DFT results

According to PBE+D3(BJ), a two-dimensional structure of ordered Bi2Se0.5Te2.5 has a CBM depth below vacuum of 4.5 eV.

According to DFT (PBEsol), Ga2AlP3 (space group P3m1, #156) (+2.4% biaxial strain in (0001), no Poisson relaxation) has a mean nearest-neighbour (NN) spacing of 2.380 angstrom, a shortest Ga–X distance (X in the first shell) of 2.373 angstrom and a longest Ga–X distance (X = first-shell neighbor) of 2.406 angstrom.